Within r2SCAN+rVV10, a free-standing (001) film of 12 cation layers cut from tetragonal (P42/nmc) HfO2 (indexed on a 3.6 × 3.6 × 5.2 Å cell, bare) (remark: not checked against measurements; the k-mesh can miss a band edge) is found to have an IP (average of both sides) of 7.68 eV, a depth of the conduction band minimum below the vacuum level, averaged over both faces of 3.43 eV and a calculated band gap (counting any surface states) of 4.25 eV.
Within HSE06 on r2SCAN+rVV10 geometries, a slab model of the tetragonal ZrO₂ (001) surface (P42/nmc, free-standing, 4 cation layers) (lattice allowed to relax in the film plane, areas evaluated as cut, nothing adsorbed, axes of the 3.6 × 3.6 × 5.2 Å cell) (remark: not checked against measurements; the film left that phase as it relaxed, and what it became depends on the search; the k-mesh can miss a band edge) is found to have an IP (average of both sides) of 9.17 eV, a depth of the conduction band minimum below the vacuum level, averaged over both faces of 3.50 eV and a calculated band gap (counting any surface states) of 5.67 eV.
Within one-shot HSE06 on r2SCAN+rVV10 orbitals and geometries, a free-standing (110) film of 8 cation layers cut from polar orthorhombic (Pca21) Hf0.5Zr0.5O2 (polar axis c, Hf and Zr in alternate planes, 2×1 cell, bare) (remark: not checked against measurements; the k-mesh can miss a band edge) is found to have an IP (average of both sides) of 6.59 eV, a depth of the conduction band minimum below the vacuum level, averaged over both faces of 1.37 eV and a calculated band gap (counting any surface states) of 5.22 eV.